When TaPt3 (Pm-3m) is calculated with LAK, the near-Fermi-level density of states (DOS, window half-width ≈ 0.2 eV) is 1.168 states/eV per atom and the avg. Fermi velocity v$_F$ is 2.671 10⁵ m/s.

When Sr$_3$CuPtO$_6$ (C2/c, monoclinic) is calculated with PBEsol, the maximum spin magnetic moment on a single atom is 0.561 μ_B.

We ran r2SCAN on Lu$_2$GaSi$_2$ (Immm, orthorhombic) and found that its volume per atom is 19.0 Å³/atom.

When La2Fe2O3S2 (I4/mmm) (-2.4% uniaxial strain along [110]) is calculated with PET-OMat-S (machine-learned potential), the E(ε) − E(0) is 4.721 meV per atom and the uniaxial stress (+ tensile, − compressive) is -3.702 GPa.